Within r²SCAN+rVV10, the reaction C11H19O2* + H2 → Hthd + H* at a full inhibitor layer of 2,2,6,6-tetramethyl-3,5-heptanedione (enol) (bound by Hthd → C11H19O2* + ½ H2; 1.9 per nm²) on Ru (0001), bare (in-plane cell area 1.57 nm²) (remark: this method missed its lab check on layers' densities and losses; a barrierless path may exist) is found to have a transition-state energy relative to the adsorbed state of 0.54 eV, an E_TS relative to the separated reactants of -0.11 eV and a maximum activation energy from any minimum along the reaction path of 0.79 eV.
Within RPBE//r²SCAN+rVV10, the reaction C7H5O2* → C7H5O* + O* at a full inhibitor layer of benzoic acid (bound by PhCOOH → C7H5O2* + ½ H2; 5.6 per nm²) on clean TiN(100) (in-plane cell area 1.78 nm²) (remark: r2SCAN+rVV10 missed its lab check on layers' densities and losses; the products may lie far above their lowest places) is found to have a ΔE_rxn (adsorbed products) of 2.59 eV.
The reaction MoOCl4* + H2 → MoHOCl3* + HCl on amorphous MoO3 with 4.1 OH per nm² (a model of molybdenum's native oxide), carrying the product of O-H* + MoCl5 → O-MoCl4* + HCl (with that O pulled off the surface) (1.46 nm² cell) was studied in optB88-vdW//r²SCAN+rVV10 (remark: not checked against measurements; one patch of a glass that a learned potential made; the precursor's own reaction is doubtful), where its energy of the separated products relative to the separated reactants equals 0.85 eV.
Tetrakis(dimethylamido)hafnium adsorbed on a full inhibitor layer of isopropanol (bound by iPrOH + OH* → C3H7O* + H2O; 5.0 per nm²), less one molecule per cell, on non-crystalline HfO2 with 6.7 surface OH groups per square nanometer (1.19 nm² periodic slab, gas held at 10 Pa) was studied in transition-state theory on HSE06-D3(BJ)//r²SCAN+rVV10 (remark: not checked against measurements; one patch of a glass that a learned potential made; with estimated vibrations), where its log10 θ_mol,eq (fractional, non-reactive) at 250 °C equals -8.9.
Tetrakis(dimethylamido)hafnium adsorbed on a full inhibitor layer of pinacolborane (bound by HBpin → BC6H12O2* + ½ H2; 2.7 per nm²), less one molecule per cell, on bare W(110) (1.48 nm² cell) was studied in optB88-vdW//r²SCAN+rVV10 (remark: not checked against measurements), where its molecular adsorption energy (negative if bound) equals -1.37 eV.
The reaction [C4H12NSi]* + Mo(MeCp)(CO)2(NO) → [C4H12NSi]Mo(MeCp)(CO)(NO)* + CO (Mo(MeCp)(CO)2(NO) = dicarbonyl(methylcyclopentadienyl)(nitrosyl)molybdenum) at a full inhibitor layer of bis(dimethylamino)dimethylsilane (bound by SiMe2(NMe2)2 + H* → SiC4H12N* + C2H7N; 2.1 per nm²), less one molecule per cell, on non-crystalline SiO2 with 4.1 surface OH groups per square nanometer (in-plane cell area 1.45 nm²) was studied in r²SCAN+rVV10 (remark: not checked against measurements; one patch of a glass that a learned potential made; the reference layer relaxed to a lower form; the slab has a lower form), where its adsorbed-product state energy with respect to the isolated reactants equals 1.01 eV and its energy of the separated products relative to the separated reactants equals 1.01 eV.
Within transition-state theory on r²SCAN+rVV10, the reaction HfI4 → HfI3* + I* at a full inhibitor layer of butylphosphonic acid (bound by BuPO3H2 → PC4H10O3* + ½ H2; 5.4 per nm²) on Cu (111), bare (1.48 nm² periodic slab, gas held at 10 Pa) (remark: not checked against measurements; a higher saddle may lie on the way; a product has no bond to the surface, and might desorb; a surface atom is drawn up, over an unknown barrier; an inhibitor lifts off the surface, over an unknown barrier; an unconfirmed saddle; includes a rearrangement of the surface; the inhibitors move aside, over an unknown barrier; the product can fall back, so it assumes a further step that takes 1 s; with estimated vibrations) is found to have a base-10 logarithm of the per-site net rate in s⁻¹ at 150 °C, assuming no competing reactions of -11.1, a base-10 logarithm of the per-site net rate in s⁻¹ at 250 °C, assuming no competing reactions of -11.5 and a base-10 logarithm of the per-site net rate in s⁻¹ at 350 °C, assuming no competing reactions of -11.8.
Within r²SCAN+rVV10, the reaction Ru(EtCp)2 → Ru(EtCp)* + EtCp* (Ru(EtCp)2 = bis(ethylcyclopentadienyl)ruthenium) on Ta (110), bare (in-plane cell area 1.23 nm²) is found to have a smallest of the 5 scissile ruthenium–carbon bond distances at the transition state of 2.76 Å, a longest of the 5 scissile Ru–C bond lengths in the TS geometry of 5.19 Å, a lower bound on the imaginary frequency along the reaction coordinate at the transition state of 60 cm^-1 and a ZPE correction to the transition-state energy, relative to the separated reactants of -0.23 eV.
Within r²SCAN+rVV10, the reaction Si-H* + MoOCl4 → Si-MoOCl3* + HCl on Si(100)-(2×1) surface with one NH2 and one H per dimer and all NH2 groups aligned on one side of the row (in-plane cell area 1.18 nm²) (remark: not checked against measurements) is found to have an adsorbed-product state energy with respect to the isolated reactants of -0.76 eV, an energy of the separated products relative to the separated reactants of -0.62 eV and a desorption energy of the gaseous by-product of 0.14 eV.
Within transition-state theory on r²SCAN+rVV10, the reaction [C6H5N]H* + Ru(EtCp)2 → [C6H5N]Ru(EtCp)* + EtCpH (Ru(EtCp)2 = bis(ethylcyclopentadienyl)ruthenium) at a full inhibitor layer of aniline (bound by aniline → C6H6N* + ½ H2; 3.9 per nm²), less one molecule per cell, on Mo(110), with half a layer of O in threefold hollows (2×1) (1.82 nm² cell, gas at 10 Pa) (remark: not checked against measurements; from a constrained structure, not a true saddle; with estimated vibrations) is found to have a log10 of the pre-exponential factor for the reaction from the adsorbed state in s⁻¹ at 250 °C of 13.5 and a decadic logarithm of the rate coefficient in s⁻¹ for reaction out of the adsorbed state at 250 °C of -32.2.
Tetrakis(tert-butoxo)hafnium adsorbed on bare amorphous Al2O3 substrate (in-plane cell area 1.11 nm²) was studied in rev-vdW-DF2//r²SCAN+rVV10 (remark: this method missed its lab check on desorption; crowded by its periodic images; one patch of a glass that a learned potential made), where its molecular adsorption energy (negative if bound) equals -3.36 eV.
The initial uptake of (cyclopentadienyl)trimethoxohafnium with no inhibitor on uncovered Cu(111) compared with OH/NH-terminated β-Si3N4(0001) (6.0 and 6.0 per nm² respectively) (P_prec = 10 Pa) was studied in transition-state theory on optB88-vdW//r²SCAN+rVV10 (no better than guessing on published processes) (remark: r2SCAN+rVV10 missed its lab check on sticking probabilities; first steps on ideal surfaces, not a film's selectivity; the limits are for a further step that takes 1 s or no time; the slab has a lower form; this approach missed its lab check on selectivity), where its lower limit of log10(uptake rate on Cu(111) / uptake rate on hydroxylated Si3N4) at 150 °C equals -5.4 and its lower limit of log10(uptake rate on Cu(111) / uptake rate on hydroxylated Si3N4) at 350 °C equals -6.8.
Within transition-state theory on HSE06-D3(BJ)//r²SCAN+rVV10, the reaction Ru(chd)(CO)2* + H2 → Ru(chd)(CO)2(H2) (which leaves the surface) on β-Si3N4(0001) with 6.0 OH and 6.0 NH per nm², carrying the product of Ru(chd)(CO)3 → Ru(chd)(CO)2* + CO (1.50 nm² periodic slab, gas held at 10 Pa) (remark: not checked against measurements; the reference surface relaxed to a lower form; the slab has a lower form) is found to have an Arrhenius activation energy at 250 °C, relative to the adsorbed state of 0.42 eV, a decadic logarithm of the rate coefficient in s⁻¹ for reaction out of the adsorbed state at 250 °C of 8.3, a lg(k_rev/s⁻¹), T = 250 °C of 7.7 and a log10 of the fraction of impinging molecules that react at 250 °C of -4.7.
Within r²SCAN+rVV10, the reaction Ru(tmm)(CO)3 → Ru(tmm)(CO)2* + CO* (Ru(tmm)(CO)3 = tricarbonyl(trimethylenemethane)ruthenium) at a full inhibitor layer of pyridine (bound by pyridine → C5H4N* + ½ H2; 4.2 per nm²), less one molecule per cell, on Pt (111), bare (in-plane cell area 1.67 nm²) (remark: the inhibitors move aside, over an unknown barrier) is found to have a reacting Ru–C bond distance at the saddle point of 2.46 Å, a reacting Ru–Pt bond distance at the saddle point of 2.72 Å and a reacting C–Pt bond distance at the saddle point of 3.46 Å.
Within rev-vdW-DF2//r²SCAN+rVV10, the reaction Ru(tmm)(CO)3 → C7H5O3Ru* + H* (by C-H scission; Ru(tmm)(CO)3 = tricarbonyl(trimethylenemethane)ruthenium) at a full inhibitor layer of butylphosphonic acid (bound by BuPO3H2 → PC4H10O3* + ½ H2; 5.4 per nm²), less one molecule per cell, on Co (0001), bare (in-plane cell area 1.47 nm²) (remark: not checked against measurements; the inhibitors move aside, over an unknown barrier) is found to have an adsorbed-product state energy with respect to the isolated reactants of 1.78 eV.
The reaction Mo(PhEt)(PhEt·H)* + H2 → MoH(PhEt)* + PhEt·H2 on product state of O-H* + Mo(PhEt)2 → O-Mo(PhEt)(PhEt·H)* on a-TiO2 at 4.1 OH nm⁻² (in-plane cell area 1.46 nm²) was studied in rev-vdW-DF2//r²SCAN+rVV10 (remark: not checked against measurements; a lower path may exist; one patch of a glass that a learned potential made; other bonds change too; the precursor's own reaction is doubtful), where its transition-state energy relative to the adsorbed state equals 0.84 eV and its E_TS relative to the separated reactants equals 0.75 eV.